auric fluoride in P6322
functional: HSE06 hybrid DFT
theoretical energy gap: 0.00 eV

InAuCu2 in P4/mmm
functional: AM05
mean density of states in a window of roughly ±0.2 eV centred on EF: 0.263 states/eV per atom
average vF: 11.59 10⁵ m/s